DFT results

## MgO (No. 87)
DFT (PBEsol) results
frequency of the lowest Γ-point optical mode (negative values denote imaginary frequencies): 115.3 cm⁻¹
relative permittivity ε$_{r}$ (electronic contribution, averaged over directions): 2.722
direction-averaged n(0): 1.650
linear birefringence (e-ray index minus o-ray index): 0.013
measured: MgO (Fm-3m): refractive index = 1.7 (approximate); MgO (phase not stated): electronic permittivity = 2.95 (square of refractive index, labelled sodium D line)

## SrGe$_{2}$S$_{3}$ (No. 164)
r2SCAN meta-GGA results
frequency of the lowest Γ-point optical mode (negative values denote imaginary frequencies): -102.7 cm⁻¹

## NbTiGe (No. 139), same cell size and shape as HfTiGe
HSE12s results
frequency of the lowest Γ-point optical mode (negative values denote imaginary frequencies): 79.06 cm⁻¹

## calcite-type GaBO$_{3}$, uniaxial strain ε = -0.8% along [0001]
DFT (PBEsol) results
frequency of the lowest Γ-point optical mode (negative values denote imaginary frequencies): 216.7 cm⁻¹
isotropic average of the lattice thermal conductivity tensor at room temperature: 17.68 W/(m·K)
in-plane (⊥ c) lattice thermal conductivity at room temperature: 17.32 W/(m·K)
κ$_{ph}$ ∥ c at room temperature: 18.40 W/(m·K)
isotropic average of the lattice thermal conductivity tensor at room temperature in the absence of isotopic disorder: 17.98 W/(m·K)